DFT results

We ran r2SCAN on the (111) surface of Sc6Ru7Al16 (space group Fm-3m) (ending in 3 Al over Ru4Al2 and, on the other side, ending in 3 Sc over 3 Al) and found that its averaged surface energy E_surf is 1.79 J/m² and its mean tensile surface stress τ (in-plane average) is 1.6 N/m.
We ran r2SCAN on a (01-12) slab of magnesium boride (Mg2B) (space group #160) (terminated by 2 Mg, with Mg beneath and, on the other side, B-terminated, with Mg beneath) and found that its averaged surface energy E_surf is 1.14 J/m² and its mean tensile surface stress τ (in-plane average) is 0.9 N/m.
When a (11-20) slab of V-Cr-Ga compound V3Cr3Ga2 (space group #155) (terminated by 2 Cr, with Cr beneath and, on the other side, terminated by 2 Ga, with 2 V beneath) is calculated with r2SCAN, the averaged surface energy E_surf is 2.25 J/m² and the mean tensile surface stress τ (in-plane average) is 1.2 N/m.
When full-Heusler Ni2ZrGa (111) (terminated by half a layer of Ni, with Zr beneath and, on the other side, terminated by half a layer of Ni, with Ga beneath) is calculated with r2SCAN, the averaged surface energy E_surf is 2.03 J/m² and the mean tensile surface stress τ (in-plane average) is 3.3 N/m.
We ran r2SCAN on a (100) slab of Tm-Pt compound Tm2Pt (space group #62) (terminated by half a layer of Tm, with Tm beneath and, on the other side, terminated by half a layer of Tm, with Tm and Pt beneath) and found that its averaged surface energy E_surf is 1.34 J/m² and its mean tensile surface stress τ (in-plane average) is 2.1 N/m.
When a (0001) slab of manganese niobium sulfide (MnNb3S6) (space group #182) (Mn-terminated, with 3 S beneath and, on the other side, terminated by 3 S, with 3 Nb beneath) is calculated with r2SCAN, the averaged surface energy E_surf is 0.70 J/m² and the mean tensile surface stress τ (in-plane average) is 0.0 N/m.
When a (001) slab of Co-Fe-Al compound Co2FeAl (space group #123) (Co-terminated, with Fe beneath and, on the other side, Al-terminated, with Co beneath) is calculated with r2SCAN, the averaged surface energy E_surf is 2.63 J/m² and the mean tensile surface stress τ (in-plane average) is 1.6 N/m.
We ran r2SCAN on Ruddlesden–Popper BaLa2In2O7 (001) (Ba2O2-terminated, with O beneath and, on the other side, O-terminated, with 2 In beneath) and found that its averaged surface energy E_surf is 0.97 J/m², its unoccupied surface-state position below the conduction band edge is 1.11 eV and its mean tensile surface stress τ (in-plane average) is 1.0 N/m.
When Mg2Rh5GeB2 (110) (space group #127) (terminated by Mg (out of MgRh2), with 2 Rh beneath and, on the other side, B-terminated, with 2 Rh (out of MgRh2) and 2 Ge beneath) is calculated with r2SCAN, the averaged surface energy E_surf is 2.05 J/m² and the mean tensile surface stress τ (in-plane average) is 1.9 N/m.
When a (110) slab of vanadium silicide (V5Si) (space group #65) (Si-terminated, with V beneath and, on the other side, V-terminated, with V and V beneath) is calculated with r2SCAN, the averaged surface energy E_surf is 2.78 J/m² and the mean tensile surface stress τ (in-plane average) is 2.0 N/m.
We ran r2SCAN on a (111) slab of calcium rhodium boride (Ca2Rh5B4) (space group #69) (Rh-terminated, with Ca beneath and, on the other side, Ca-terminated, with B beneath) and found that its averaged surface energy E_surf is 1.95 J/m² and its mean tensile surface stress τ (in-plane average) is 1.3 N/m.
We ran r2SCAN+U on a (01-12) slab of zinc iron rhodium oxide (Zn2Fe3RhO8) (space group #166) (terminated by half a layer of Zn, with Fe2O4 beneath and, on the other side, terminated by half a layer of Zn, with 2 O beneath) and found that its averaged surface energy E_surf is 1.44 J/m², its position of filled surface states above the valence band edge is 0.46 eV, its unoccupied surface-state position below the conduction band edge is 0.14 eV and its mean tensile surface stress τ (in-plane average) is -0.6 N/m.